Within r2SCAN+rVV10, the band of the Mg-O stretch of OH2 bonded to Mg (one mode per cell) at the reacting site before the step Mg-O-H* + Hf(NMe2)4 → Mg-O-Hf(NMe2)3* + HNMe2 (earlier: MgCp2 binds at O-H and loses Cp as CpH, then H2O replaces the grafted group's Cp with OH, releasing CpH) on α-cristobalite SiO2(101) with 4.9 single silanols per nm² (1.6 nm² cell) (remark: not checked against measurements; other bonds also changed, which the equation doesn't show; less sure, as it couples to atoms that were held) is found to have an absolute IR intensity A per cell (E-field perpendicular to the surface) of 29 km/mol. Within HSE06 ΔSCF on r2SCAN geometries, a Si substitutional on Al complexed with a Si substitutional on Al in wurtzite aluminium nitride (charge 0, atom: N with 1 Si at 1.71 Å and 2 Al at 1.86 Å, 1.7 Å from the defect) (remark: such values missed their lab check) is found to have a N 1s BE shift vs. pristine crystal of -0.49 eV.